First-principles data

According to r2SCAN+U, MnFe$_2$Sb$_2$(PO$_4$)$_6$ (space group R$\bar{3}$) has a root-mean-square displacement of manganese along the c axis at 298 K of 0.082 angstrom, a u$_{rms}$ of Mn perpendicular to c at 298 K of 0.126 angstrom, a root-mean-square displacement of iron along the c axis at 298 K of 0.066 angstrom, a u$_{rms}$ of Fe perpendicular to c at 298 K of 0.077 angstrom, a root-mean-square displacement of antimony along the c axis at 298 K of 0.068 angstrom and a u$_{rms}$ of Sb perpendicular to c at 298 K of 0.062 angstrom.
At the r²SCAN level, pyrite-type platinic oxide shows a hull distance of 54 meV atom⁻¹, a cohesive energy (E$_{coh}$) of 4.36 eV/atom, a theoretical density of 12.67 g/cm^3 and an energy of formation including the spin-orbit interaction of -0.599 eV/atom. Experimentally, PtO2 (phase not stated) has a density of 10200 kg/m³ (298 K) and a formation enthalpy of -133.3 kJ/mol.
At the r2SCAN+U and HSE06 level, Ni$_3$FeSe$_4$ (space group P$\bar{4}$3m) (remark: signs depend on the cell's orientation) shows a piezoelectric modulus e$_{31}$ of -0.10 C m⁻², a piezoelectric modulus e$_{32}$ of -0.03 C m⁻², a piezoelectric modulus e$_{33}$ of 0.01 C m⁻², a piezoelectric modulus e$_{34}$ of 0.00 C m⁻², a piezoelectric modulus e$_{35}$ of 0.00 C m⁻² and a piezoelectric modulus e$_{36}$ of 0.14 C m⁻².
At the HSE06 + SOC level, SrB6 (space group Pm-3m) shows an intrinsic Seebeck coefficient at 300 K of -33 μV/K, an intrinsic Seebeck coefficient at 600 K of -18 μV/K and an intrinsic Seebeck coefficient at 900 K of -18 μV/K.